Hf2N2IBr, sheet
functional: PBE
remark: doubtful
ionization potential (IP): 5.42 eV

NiClI, sheet, +0.5% biaxial strain in its plane
functional: vdW-DF2
remark: doubtful
ionization potential (IP): 6.65 eV

CrOBr, sheet
functional: PBEsol
ionization potential (IP): 5.12 eV

cadmium diiodide, atomically thin sheet
functional: HSE06
ionization potential (IP): 6.95 eV

WMo₂Re₂S₁₀, atomically thin sheet
functional: PBE
ionization potential (IP): 4.72 eV

PtSSe, atomically thin sheet, ε_biax = +1% in plane
functional: PW91
remark: doubtful
ionization potential (IP): 6.39 eV

MoSSe, atomically thin sheet
functional: PBE
remark: doubtful
ionization potential (IP): 5.15 eV

HfSSe, atomically thin sheet, ε_biax = +1% in plane
functional: PBEsol
remark: doubtful
ionization potential (IP): 5.76 eV

Hf3TiSSe7, sheet, +2% biaxial strain in its plane
functional: PBE
ionization potential (IP): 5.77 eV

SbOBr, sheet, on the lattice of VOBr
functional: PBEsol
ionization potential (IP): 6.17 eV

InGaSSe, atomically thin sheet
functional: LDA
ionization potential (IP): 5.92 eV

WMoS₂Te₂, atomically thin sheet
functional: LDA
ionization potential (IP): 5.34 eV

In6Se5S, sheet, -2% uniaxial strain along a shortest lattice vector
functional: r2SCAN
ionization potential (IP): 6.33 eV

W3MoS7Te, sheet, +2.4% biaxial strain in its plane
functional: HSE06@PBE
remark: doubtful
ionization potential (IP): 5.33 eV

moly disulfide, atomically thin sheet, uniaxial strain of +3% parallel to the shortest primitive vector
functional: PBE
ionization potential (IP): 5.88 eV

germanous oxide, atomically thin sheet, fixed NiO cell
functional: PBE
ionization potential (IP): 5.00 eV

indium(II) sulfide, atomically thin sheet, uniaxially strained in-plane by -0.75%, normal to a shortest lattice vector
functional: HSE06@PBE
ionization potential (IP): 6.87 eV

ZrSnS₂Se₂, atomically thin sheet, uniaxial strain of +2% parallel to the shortest primitive vector
functional: optB88-vdW
ionization potential (IP): 6.19 eV

PbBi₂Te₄, atomically thin sheet
functional: r2SCAN
ionization potential (IP): 5.56 eV

HfW₂S₃Se₃, atomically thin sheet, ε_biax = +1% in plane
functional: LDA
remark: doubtful
ionization potential (IP): 5.84 eV

BiSb₃Te₆, atomically thin sheet, ε_biax = +0.5% in plane
functional: HSE06
ionization potential (IP): 5.31 eV

In₂TeSe, atomically thin sheet, ε_biax = -1% in plane
functional: PBEsol
ionization potential (IP): 5.22 eV

Ga2SeS, sheet
functional: PBEsol
remark: doubtful
ionization potential (IP): 5.91 eV

Sn₂SSe, atomically thin sheet
functional: PBEsol
remark: doubtful: the k-points may have missed a band edge, or a crossing of bands
ionization potential (IP): 4.35 eV

WMoS₄, atomically thin sheet
functional: rSCAN
ionization potential (IP): 6.05 eV

gallium monoselenide, atomically thin sheet
functional: PBE0@PBE
ionization potential (IP): 6.61 eV

GeSb2Te4, sheet
functional: PBEsol
remark: doubtful
ionization potential (IP): 5.11 eV

Ga₄N₃Cl₃, atomically thin sheet, uniaxial strain of -2% parallel to the shortest primitive vector
functional: LDA
remark: doubtful
ionization potential (IP): 6.73 eV

AuHO₂, atomically thin sheet, +1.5% uniaxial strain along the shortest lattice vector, other dimensions fixed
functional: PBE
remark: doubtful
ionization potential (IP): 6.36 eV

germanium disulphide, atomically thin sheet, ε_biax = +1.6% in plane
functional: PBEsol
ionization potential (IP): 5.73 eV

Cr₂I₂ClBr₃, atomically thin sheet, ε_biax = +1% in plane
functional: PBE
remark: doubtful
ionization potential (IP): 6.26 eV

HfZrSn₂Se₈, atomically thin sheet, fixed HfZrSn₂S₈ cell
functional: r2SCAN
ionization potential (IP): 5.80 eV